Computed values

NbCl₂ on the Si-terminated (101̄2) surface of NbSi₂ by rev-vdW-DF2 (remark: the surface itself rearranges) -> d(Nb_ads–Si_surf), shortest 2.51 Å, shortest Nb_ads–Nb_surf distance 2.81 Å, d(Cl_ads–Nb_surf), shortest 2.60 Å, maximum Nb-Cl bond length within the adsorbate 2.56 Å
bare Cu(111), reaction iPrOH → C3H7O* + H* (by C-H scission; iPrOH = isopropanol), 0.88 nm² cell by r2SCAN+rVV10 (remark: a structure isn't fully relaxed) -> Bader charge on the reacting Cu atom in the transition state 0.10 e, Bader charge on the reacting C atom in the transition state 0.59 e, Bader charge on the reacting H atom in the transition state -0.28 e
GaN with Si₃N₄ films on its polar faces, N atom (bonded to 2 Si at 1.64 to 1.66 Å with an angle of 117°; 2.7 Å from the defect's centre; 3.5 Å into the amorphous Si3N4 from the interface at the Ga face (0001) of GaN) at an N vacancy (charge +1; 5.1 Å into the amorphous Si3N4 from the interface at the Ga face (0001) of GaN) in a stack by HSE06 ΔSCF (remark: atoms' shifts narrowly missed their lab check; one small model of the interface; includes a wider rearrangement of the stack; atoms move off their sites; includes this model's interface dipole) -> N 1s binding energy shift referenced to the average in the interior of defect-free GaN -1.46 eV
W(110) (clean surface), reaction Mo(cht)(CO)3 → C10H7MoO3* + H* (by C-H scission; Mo(cht)(CO)3 = tricarbonyl(cycloheptatriene)molybdenum) at a full inhibitor layer of (dimethylamino)trimethylsilane (bound by SiMe3(NMe2) → SiC5H14N* + ½ H2; 2.0 per nm²), 10 Pa gas pressure, 1.48 nm² cell by transition-state theory on optB88-vdW//r2SCAN+rVV10 (remark: not checked against measurements; assumes that the H is carried off; the inhibitors move aside, over an unknown barrier; with estimated vibrations) -> log10 of the site-normalized net reaction rate in s⁻¹ at 150 °C, with competing channels neglected -12.5, log10 of the site-normalized net reaction rate in s⁻¹ at 250 °C, with competing channels neglected -11.0, log10 of the site-normalized net reaction rate in s⁻¹ at 350 °C, with competing channels neglected -9.9
free-standing ZrO₂ slab (parent phase: tetragonal P42/nmc, orientation: (101), cation layers: 6), indexed to lattice parameters 3.6, 3.6 and 5.2 Å, clean slab, each 45 Å² surface cell containing 1 O vacancy and 2 Al on outermost-layer Zr sites by LDA on r2SCAN+rVV10 geometries (remark: not checked against measurements) -> solution energy relative to corundum and monoclinic ZrO₂ 0.772 eV per Al, dopant-induced shift in the vacuum-level step ΔE_vac (dopant side minus far side) 0.06 eV
unimolecular gas-phase decomposition of Mo(CO)₂(PF₃) to Mo(CO)(PF₃) + CO by ωB97M-V//ωB97X-D3(BJ) (remark: not checked against measurements; far from the other functionals; a ground state's spin is unsure) -> BDE at 0 K 2.46 eV
amorphous In-Ga-Zn oxide (In:Ga:Zn = 4:2:3), Zn atom (bonded to 4 O; 2.35 Å from the defect) at an O vacancy (charge +2; the missing O was bonded to 1 Ga and 2 Zn; nearest metals Zn at 2.0 Å, Ga at 2.1 Å, Zn at 2.3 Å, In at 3.5 Å and Ga at 3.6 Å) by r2SCAN (remark: not checked against measurements; a learned potential made the glass; without the cell's charged background, about 0.2 eV higher per unit of positive charge; with the core hole its sign may differ) -> Zn 1s binding energy shift without final-state effects, relative to the Zn average in the defect-free film 0.17 eV, initial-state Zn 1s core-level binding energy shift relative to the same atom in the defect-free structure 0.57 eV
diamond cubic Si (space group Fd3̄m, no. 227), Cr interstitial defect (Crᵢ), charge +1, spin 5/2, about Td symmetry, nucleus: Si with 4 Si at 2.35 to 2.36 Å, 4.53 Å from the atom with the most spin, mean of 12 alike by HSE06 (remark: the isotropic part lacks core polarization) -> ²⁹Si A-tensor principal component of least magnitude -1.92 MHz, middle principal silicon-29 HFC value by magnitude -2.05 MHz, ²⁹Si HF tensor principal value A_ii (largest in magnitude) -2.57 MHz
amorphous In-Ga-Zn oxide (In:Ga:Zn = 2:1:1), O atom (bonded to 2 In and 1 Ga; 1.58 Å from the defect) at interstitial H (charge +1; as a hydroxyl; nearest metals Ga at 2.3 Å, In at 2.4 Å, Ga at 2.5 Å, Ga at 2.8 Å and In at 3.0 Å) by HSE06 on r2SCAN geometries (remark: such values missed their lab check; a learned potential made the glass) -> ¹⁷O quadrupolar coupling constant C_Q -3.97 MHz
amorphous SiO₂ with 4.1 OH/nm², reaction O-[C6H15Si]* + MoCl5 → O-MoCl4* + [C6H15Si]Cl at a full inhibitor layer of (tert-butyl)(dimethylamino)dimethylsilane (bound by SiMe2(tBu)(NMe2) + H* → SiC6H15* + C2H7N; 2.1 per nm²), 1.45 nm² periodic slab model by HSE06-D3(BJ)//r2SCAN+rVV10 (remark: not checked against measurements; a higher saddle may lie on the way; one patch of a glass that a learned potential made; the slab has a lower form) -> apparent barrier (transition state vs. separated reactants) 2.40 eV, ΔE‡ (from the adsorbed state) 3.26 eV
reaction Rh(acac)(CO)2(g) + 3 NH3(g) → Rh(s) + 3 HCN(g) + 4 CO(g) + 13/2 H2(g), acac: acetylacetonate by r2SCAN+rVV10//rev-vdW-DF2 (remark: this method missed its lab check, putting depositions too far uphill) -> ΔE_rxn (electronic) 12.06 eV, Gibbs free energy change at 200 °C for gaseous reactants and products each at 1 bar 4.13 eV, Gibbs free energy change at 300 °C for gaseous reactants and products each at 1 bar 2.84 eV, Gibbs free energy change at 400 °C for gaseous reactants and products each at 1 bar 1.53 eV
orthorhombic HfO₂ (Pbcn, nonpolar) doped with 12.5 cation% Ta and 6.25 anion% N, fully relaxed, single Hf₂₈Ta₄O₆₀N₄ SQS by r2SCAN+rVV10 -> average effective coordination number of Ta 5.4, mean interatomic distance from Ta to its bonded neighbors 1.998 Å, average effective coordination number of Hf 5.8, mean interatomic distance from Hf to its bonded neighbors 2.083 Å, average effective coordination number of O 2.9, mean interatomic distance from O to its bonded neighbors 2.076 Å
iPrOH adsorbed on amorphous Al2O3 with 7.2 F per nm², non-dissociative adsorption, θ = 0.90 nm⁻² by RPBE-D3//r2SCAN+rVV10 (remark: not checked against measurements; one small patch, and a learned potential made the glass; the surface is metastable, as it has a lower form) -> binding energy to the surface (negative if bound) -1.54 eV
gas-phase reaction MoOCl4 + SiF(OSiH3)3 → Mo(OSi(OSiH3)3)Cl4F, second reactant: a molecular model of a fluoride; surface modeled: silica by r2SCAN-D4//ωB97X-D3(BJ) (remark: not checked against measurements) -> enthalpy of reaction at 298 K 29.8 kJ/mol
defect complex of an oxygen vacancy and an added selenium atom near the a-Al₂O₃/a-InGaZnO₄ heterointerface, 0.6 Å into the a-Al₂O₃ from interface 1 by HSE06 (remark: one site in one model; the passivant doesn't stay bonded at the defect; includes a wider rearrangement of the stack; its depth differs with its charge; this method missed its lab check) -> trap energy E_T − E_V for the +4/+2 transition, with respect to the a-InGaZnO₄ valence band 1.66 eV
atomic F adsorbed on θ-TaN(0001), with a full layer of NH in the places of the next N, 1.12 adsorbates per nm² by vdW-DF2 (remark: an idealized termination; at best metastable, as a reacted form is lower in r2SCAN+rVV10; a bond of the surface opens) -> length of the shortest adsorbate-to-surface F-Ta bond 1.97 Å
wurtzite AlN with Lu on 8.33% of the cation sites, (0001) film at +3% biaxial strain, one quasi-random Al44Lu4N48 cell by r2SCAN+rVV10 -> average effective coordination number of Al 4.0, mean interatomic distance from Al to its bonded neighbors 1.923 Å, average effective coordination number of Lu 4.2, mean interatomic distance from Lu to its bonded neighbors 2.177 Å, average effective coordination number of N 3.9, mean interatomic distance from N to its bonded neighbors 1.932 Å
hafnium zirconium oxide HfZrO₄ (space group Pc, no. 7), C–vacancy complex (C(O)–V(O)), polar orthorhombic phase, Hf and Zr in alternate (001) planes, charge +1, spin 1/2, on the O site with 2 Hf and 2 Zr at a mean 2.19 Å and the O site with 2 Hf and 2 Zr at a mean 2.19 Å, about C1 symmetry, nucleus: Zr with 6 O at 2.06 to 2.28 Å and 1 C at 2.32 Å, 2.32 Å from the atom with the most spin by DD-PBE0 on HSE06 geometries (remark: this charge is never the stable one) -> ⁹¹Zr quadrupole coupling constant C_Q -13.8 MHz, spin density integrated over the atom's Voronoi cell 0.051 electrons
gaseous In(SH)3⁺, doublet, cation of: tris(sulfanyl)indium by ωB97X-D3(BJ) -> shortest centre–ligand In–S bond distance 2.292 Å, longest center-to-ligand In–S distance 2.429 Å, smallest ∠(S–In–S) 74 deg, widest S–In–S angle 145 deg
Mo(NH3)(CO) adsorbed on Mo/N-terminated β-Mo2N(001) by RPBE//rev-vdW-DF2 (remark: the same calculation in rev-vdW-DF2 missed its lab check) -> formation energy w.r.t. Mo(s) + CH₄(g) + H₂O(g) + NH₃(g) + H₂(g) 2.17 eV
aqueous conversion of [Cu(OH)(H2O)5]²⁺ (octahedral, triplet) to [Cu(OH)(H2O)5]²⁺ (octahedral, singlet) by r2SCAN-D4/SMD//B3LYP-D4 with no outer waters (remark: not checked against measurements; a ligand is largely a radical, so the oxidation state is only formal) -> ΔG° at 25 °C -10.6 kJ/mol
aqueous [Mn(NH3)2(OH)(H2O)2]⁺, trigonal bipyramidal, sextet by ωB97M-V/SMD//B3LYP-D4 with no outer waters -> intrinsic atomic orbital partial charge on manganese 1.41 e, mean q_IAO per NH₃ ligand 0.12 e, mean q_IAO per H₂O ligand 0.07 e, net charge of the coordinated OH group in the intrinsic atomic orbital basis -0.79 e, most positive H atomic charge (IAO) 0.429 e, atomic spin population of manganese 4.79
anatase TiO2, (100) film at -3% biaxial strain, space group Imma, the ideal anatase cell's axes by LDA (remark: not checked against measurements; its symmetry isn't settled) -> lattice constant a 3.831 Å, b-axis length 3.630 Å, lattice constant c 9.177 Å, V/Z 31.90 Å^3
low-density amorphous InGaZnO₄ (5.24 g/cm³), H atom (of a hydroxyl; nearest O at 0.967 and 2.70 Å; its O has Ga at 1.93 Å (which has 4 O), In at 2.36 Å (6 O), Zn at 2.44 Å (5 O)) at interstitial H (charge +1; as a hydroxyl; nearest metals Ga at 2.5 Å, Zn at 2.7 Å, In at 2.9 Å, Ga at 3.0 Å and In at 3.0 Å) by LAK on r2SCAN geometries (remark: such values missed their lab check, which had only other elements; a learned potential made the glass) -> ²H quadrupole coupling constant C_Q 0.302 MHz, EFG asymmetry parameter η 0.02